{"formula": "gaseous OsO4", "xc": "PBE0-D3(BJ)", "Os-O distance (centre to ligand) [Å]": 1.686, "intrinsic atomic orbital charge on the central Os [e]": 2.27, "Bader charge on the central Os [e]": 2.87}
{"formula": "gaseous OsOF2⁻", "case": "doublet, anion of: difluorooxoosmium", "xc": "ωB97X-D3(BJ)", "Os-O distance [Å]": 1.680, "Os-F distance (center to ligand) [Å]": 1.938, "F-Os-F angle [degrees]": 81, "F-Os-O angle [degrees]": 140}
{"formula": "O-atom transfer OsO₄(g) + CO(g) → OsO₃(g) + CO₂(g)", "xc": "ωB97X-D3(BJ)", "Os-O distance (reacting bond in the first reactant) [Å]": 1.69, "Os-O Mayer bond order (reacting bond in the first reactant)": 1.77, "Hirshfeld charge on the Os in the first reactant [e]": 0.97}